amorphous phase of In-Ga-Zn-O with 2:1:1 cation stoichiometry, In atom (bonded to 5 O; to 6 O without the defect; 2.39 Å from the defect) at an O vacancy (charge 0; the missing O was bonded to 2 In, 1 Ga and 1 Zn; nearest metals Zn at 1.4 Å, In at 2.3 Å, In at 2.4 Å, Ga at 2.4 Å and Zn at 3.5 Å); r²SCAN (remark: not checked against measurements; a learned potential made the glass; it may ionize in a larger cell; with the core hole its sign may differ); initial-state In 1s binding-energy shift (relative to its element's mean in the defect-free film) 0.14 eV; initial-state In 1s binding-energy shift (relative to the same atom without the defect) 0.42 eV
Pca2_1 ZrO2 with 12.5 cat.% La clustered on adjacent cation sites and compensating V_O on 3.12% of O sites, Zr28La4O62 supercell, cell shape and volume relaxed to zero stress; r²SCAN (remark: not checked against measurements; the polar phase is strongly distorted); lattice constant a 5.319 Å; lattice constant b 5.147 Å; lattice constant c 5.197 Å
[Pt(H2O)4]²⁺ + C2H7NO = [Pt(C2H7NO)(H2O)2]²⁺ + 2 H2O (aqueous), ligand, in any protonation state: ethanolamine; ωB97M-V/SMD//B3LYP-D4 with no outer waters (remark: this method missed its lab check; the method's mean absolute error on like measurements is 8.1 log units); log10 of the binding constant at 25 °C 18.5; standard Gibbs energy of reaction at 25 °C -105.5 kJ/mol
Ru at the Cu(111)/Ti(0001) coincidence interface, one impurity atom per 0.66 nm², near-coincidence match of 4:3 surface cells, in-plane rotation 30°, misfit accommodated by straining the titanium -0.6% and -0.6%; GGA-PBEsol (remark: the same calculation in r2SCAN missed its lab check; an idealized interface, with no sites tried inside the Ti; the conductor would break within itself first); Rice-Wang change in the work of separation per solute atom (negative if embrittling) (solute on the Cu fracture surface) 1.28 eV
wurtzite Al0.75Sc0.25N with Si on 6.25% of the cation sites and compensating vacancies on 2.08% of the cation sites, (0001) film at +3% biaxial strain, one quasi-random Al32Sc12Si3N48 cell; r2SCAN+rVV10 (remark: the same calculation in HSE06 missed its lab check); calculated band gap (counting any defect levels) 3.00 eV
the gas-phase reaction ZnMe(acac) → Zn(acac) + Me, acac: acetylacetonato; a collision-limit estimate on r2SCAN-D4//PBE0-D3(BJ) (remark: not checked against measurements); log10 of an upper bound on the high-pressure rate constant in s⁻¹ (200 °C) -14.3; log10 of an upper bound on the high-pressure rate constant in s⁻¹ (300 °C) -8.7; log10 of an upper bound on the high-pressure rate constant in s⁻¹ (400 °C) -4.7
gaseous W(CO)2⁺, quartet, cation of: dicarbonyltungsten; B2GP-PLYP-D3(BJ)//ωB97X-D3(BJ) (remark: the doublet is spin-contaminated, so the true gap may differ much; a ground state's spin is unsure); electronic energy of the doublet relative to the quartet 0.52 eV
Al(N(CH3)2)(CH3)2 adsorbed on Al-terminated γ-TiAl(110); rev-vdW-DF2 (remark: some starts fell apart, so it may be short-lived); zero-point energy change on adsorption 0.04 eV; net Bader charge on the adsorbate -0.85 e; work function change on adsorption (one adsorbate per 1.37 nm²) -0.35 eV; highest harmonic wavenumber of the adsorbate 3005 cm-1